Simulation summary

Zn8Se4Te3S (R3m, no. 160)
functional: AM05
remark: doubtful: it includes the strain energy of another functional's geometry
enthalpy of formation: -0.46 eV/atom

BaO4 (C2/c, no. 15)
functional: r2SCAN meta-GGA
enthalpy of formation: -1.11 eV/atom

Sc5PBi4 (Immm, no. 71)
functional: r2SCAN meta-GGA
enthalpy of formation: -0.97 eV/atom

Ru2Co3Ni5 (P3m1, no. 156)
functional: PET-OMat-S (machine-learned potential)
enthalpy of formation: 0.10 eV/atom

HfPtSe3Te (C2/m, no. 12), 2D slab, 1 layer
functional: rev-vdW-DF2
enthalpy of formation: -0.64 eV/atom

LaLuO3 (lanthanum lutetium oxide) (Pnma, no. 62)
functional: r2SCAN meta-GGA
remark: doubtful: it includes the strain energy of another functional's geometry
enthalpy of formation: -3.83 eV/atom

ScIrGa (Pnma)
functional: optB86b-vdW
remark: doubtful: it includes the strain energy of another functional's geometry
enthalpy of formation: -0.87 eV/atom

Fe3Ni8 (C2/m, no. 12)
functional: SevenNet-0 (machine-learned potential)
enthalpy of formation: -0.06 eV/atom

LaRuPdSi2 (I-4m2, no. 119)
functional: r2SCAN meta-GGA
enthalpy of formation: -0.91 eV/atom

Hf5SnSb2 (I4/mcm, no. 140)
functional: HSE06 hybrid DFT
remark: doubtful: it includes the strain energy of another functional's geometry
enthalpy of formation: -0.54 eV/atom

CaSn2Te3 (P-3m1)
functional: HSE06 hybrid DFT
enthalpy of formation: -0.76 eV/atom

hexagonal URe2
functional: mBEEF
remark: doubtful: it includes the strain energy of another functional's geometry
enthalpy of formation: 0.13 eV/atom